Simulation summary

Compound  Case  Method  Remark  Arrhenius activation energy Ea with the adsorbed state as initial state, T = 250 °C [eV]  log10(k/s⁻¹) from the adsorbed state at 250 °C  log10(k_rev/s⁻¹) at 250 °C  log10 of the reaction probability per surface collision at 250 °C
methylated amorphous SiO2 (a model of SiOCH), with 2.8 Si-CH3 and 1.4 OH per nm²  reaction OH* + EtOH → OEt* + H2O (EtOH = ethanol), 1.45 nm² cell, gas at 10 Pa  transition-state theory on HSE06-D3(BJ)//r2SCAN+rVV10  r2SCAN+rVV10 missed its lab check on sticking probabilities; one patch of a glass that a learned potential made; the slab may have a lower form; with estimated vibrations  1.24  -0.3  3.2  -10.4